Simulation summary

[r²SCAN] BaCa2Sn3Te3O18 in P312: net magnetization = 0.00 μ_B/atom
[HSE06] Ga4SnO7 in Pmn2_1: net magnetization = 0.00 μ_B/atom
[optB86b-vdW] AuGe2 in Pbca: net magnetization = 0.00 μ_B/atom
[PBEsol] cubic Laves phase LaMg2: net magnetization = 0.00 μ_B/atom
[r²SCAN+rVV10] Be3SiSb2Te2 in P-4m2: net magnetization = 0.00 μ_B/atom
[r²SCAN] Nb3Tc4Ga2 in I4/mmm (remark: the magnetic order is undecided): net magnetization = 0.12 μ_B/atom
[r²SCAN+U] KNaMo2O4 in R-3m: net magnetization = 0.00 μ_B/atom
[r²SCAN] SrSiTeO6 in P312: net magnetization = 0.00 μ_B/atom